[DFT-HSE06] tetragonal Zn₄AgBa₅ (P4/mmm), (101) face, 11.8 Å film (remark: doubtful: it includes the strain energy of another functional's geometry): γ_surf = 0.54 J m⁻²